At the optB88-vdW//rev-vdW-DF2 level, the step CH3CH(CH3)OH* → CH3CH(CH2)OH* + H* on DMBD-precovered Ru(0001) (1.3 DMBD/nm²) (1.59 nm² cell, dmbd: 2,3-dimethylbutadiene) (remark: the same calculation in rev-vdW-DF2 missed its lab check on clean surfaces' barriers; the clean surface's cell may differ in width) shows an energy of the transition state less that on the clean surface, both relative to the gas of 0.22 eV.